{"compound": "(110) Hf2MoHg surface", "space_group": "Fm-3m", "method": "the study of adsorption in HSE06 (starting from r²SCAN's structures)", "HSE06 adsorption energy of H [eV]": -1.225}
{"compound": "(100) Na2CuP surface", "space_group": "Cmcm", "method": "the study of adsorption in HSE06 (starting from r²SCAN's structures)", "remark": "at this coverage", "HSE06 adsorption energy of H [eV]": 0.91}
{"compound": "(111) NiIrSi surface", "space_group": "F-43m", "method": "the study of adsorption in HSE06 (starting from r²SCAN's structures)", "HSE06 adsorption energy of H [eV]": -0.558}
{"compound": "(0001) Y4CN surface", "space_group": "R-3m", "method": "the study of adsorption in HSE06 (starting from r²SCAN's structures)", "remark": "on one of two sides that nearly tie", "HSE06 adsorption energy of H [eV]": -1.42, "E_ads(H) − E_ads(N) (HSE06) [eV]": 1.09}
{"compound": "Ca4Sb2S", "space_group": "I-42d", "system": "(100) surface", "method": "the study of adsorption in HSE06 (starting from r²SCAN's structures)", "remark": "at this coverage", "HSE06 adsorption energy of H [eV]": 0.48}
{"compound": "ZnGaSnSb3", "space_group": "Imm2", "system": "(001) surface", "method": "the study of adsorption in HSE06 (starting from r²SCAN's structures)", "remark": "on one of two sides that nearly tie; at this coverage", "HSE06 adsorption energy of H [eV]": 1.01, "E_ads(H) − E_ads(N) (HSE06) [eV]": -0.84}
{"compound": "(100) Y2Mo4O15 surface", "space_group": "P21/c", "method": "the study of adsorption in HSE06 (starting from r²SCAN's structures)", "HSE06 adsorption energy of H [eV]": -0.13}
{"compound": "(10-14) SrHfSb2 surface", "space_group": "R-3m", "method": "the study of adsorption in HSE06 (starting from r²SCAN's structures)", "HSE06 adsorption energy of H [eV]": 0.55, "HSE06 adsorption energy of S [eV]": -0.78, "E_ads(H) − E_ads(S) (HSE06) [eV]": 1.33}
{"compound": "(10-14) SrHfP2 surface", "space_group": "R-3m", "method": "the study of adsorption in HSE06 (starting from r²SCAN's structures)", "HSE06 adsorption energy of H [eV]": 0.10}
{"compound": "(110) Pd5Sn2 surface", "space_group": "Ibam", "method": "the study of adsorption in HSE06 (starting from r²SCAN's structures)", "HSE06 adsorption energy of H [eV]": -0.56, "energy of adsorption of CO from the Heyd–Scuseria–Ernzerhof (HSE06) functional [eV]": -1.271, "ΔE_ads(H) − ΔE_ads(CO) (HSE06) [eV]": 0.71}
{"compound": "(31-1) Zr2V2C3 surface", "space_group": "C2/m", "method": "the study of adsorption in HSE06 (starting from r²SCAN's structures)", "HSE06 adsorption energy of H [eV]": -1.27}
{"compound": "YMoB4", "space_group": "Pbam", "system": "(211) surface", "method": "the study of adsorption in HSE06 (starting from r²SCAN+rVV10's structures)", "HSE06 adsorption energy of H [eV]": -1.56}
{"compound": "(10-10) ThCu3 surface", "space_group": "P63/mmc", "method": "the study of adsorption in HSE06 (starting from r²SCAN's structures)", "HSE06 adsorption energy of H [eV]": -0.594}
{"compound": "(10-11) Ca2Rh3Al surface", "space_group": "R-3m", "method": "the study of adsorption in HSE06 (starting from r²SCAN's structures)", "HSE06 adsorption energy of H [eV]": -0.76, "HSE06 adsorption energy of S [eV]": -2.442, "E_ads(H) − E_ads(S) (HSE06) [eV]": 1.68}
{"compound": "(001) tetragonal Mo2B surface", "method": "the study of adsorption in HSE06 (starting from r²SCAN's structures)", "HSE06 adsorption energy of H [eV]": -1.077}
{"compound": "(010) Ag2CdSiSeS3 surface", "space_group": "Cm", "method": "the study of adsorption in HSE06 (starting from r²SCAN's structures)", "HSE06 adsorption energy of H [eV]": 1.14}
{"compound": "(010) Hf3BN2 surface", "space_group": "Immm", "method": "the study of adsorption in HSE06 (starting from r²SCAN's structures)", "HSE06 adsorption energy of H [eV]": -0.537}
{"compound": "NaHf3N4", "space_group": "P63/mmc", "system": "(0001) surface", "method": "the study of adsorption in HSE06 (starting from r²SCAN's structures)", "HSE06 adsorption energy of H [eV]": -0.21}
{"compound": "(10-10) Hf2Ta2Al3 surface", "space_group": "P6/mmm", "method": "the study of adsorption in HSE06 (starting from r²SCAN's structures)", "HSE06 adsorption energy of H [eV]": -1.266}
{"compound": "MgZn7O8", "space_group": "P3m1", "system": "(10-10) surface", "method": "the study of adsorption in HSE06 (starting from r²SCAN's structures)", "HSE06 adsorption energy of H [eV]": 0.29}
{"compound": "MgZnO2", "space_group": "Pna21", "system": "(120) surface", "method": "the study of adsorption in HSE06 (starting from r²SCAN's structures)", "remark": "at this coverage", "HSE06 adsorption energy of H [eV]": 0.512}
{"compound": "(101) BaCaSi surface", "space_group": "Pnma", "method": "the study of adsorption in HSE06 (starting from r²SCAN's structures)", "remark": "at this coverage", "HSE06 adsorption energy of H [eV]": -0.43}
{"compound": "(11-21) SmMgAu surface", "space_group": "P-62m", "method": "the study of adsorption in HSE06 (starting from r²SCAN's structures)", "HSE06 adsorption energy of H [eV]": -0.949}
{"compound": "Ho3GaO6", "space_group": "Cmc21", "system": "(110) surface", "method": "the study of adsorption in HSE06 (starting from r²SCAN's structures)", "remark": "at this coverage", "HSE06 adsorption energy of H [eV]": 1.12}